Simulation summary

According to PBEsol, Mn diffusion along the (11-22)[1-100] symmetric tilt grain boundary in hcp Ru (remark: the same calculation in r2SCAN missed its lab check) has an energy of the substitutional Mn above the most stable state of Mn there of 0.00 eV, an energy of the pair of substitutional Mn and a vacancy on Ru sites above the most stable state of Mn there of 2.51 eV and an energy of the Mn interstitial or interstitialcy above the most stable state of Mn there of 2.55 eV.